Calculated properties

formula  case  functional  remark  result
an O dangling bond (backed by one Al) near the interface of amorphous Al2O3 on monolayer WSe2  1.2 Å into the amorphous Al2O3 from interface 2  HSE06+D3(BJ)  one site in one model; one charge is only metastable; the defect moves or rebonds away from this site; not converged with the cell's size; this method missed its lab check; includes rebonding  offset ΔQ of the potential energy minima in the configuration coordinate diagram, +1/-1 12.4 amu^½ Å
Br-substituted 2H-MoSe2 (P63/mmc, 6.25% of the Se sublattice, 2.0×10²¹ dopants/cm³)  layered bulk, periodic dopants (q = 0), undoped r2SCAN+rVV10 cell, w/o SOC  r2SCAN on r2SCAN+rVV10 geometries  not checked against measurements  Br contribution to the conduction band minimum 3.9 %; energy of the minority-spin conduction band edge relative to the majority-spin edge 0.141 eV